Computed values

At the r2SCAN+SOC level, Pb_Sn in ordered Ta0.5Nb0.5Sn2 (I4/mcm) (1-in-16 replacement) shows a substitution energy of 0.42 eV.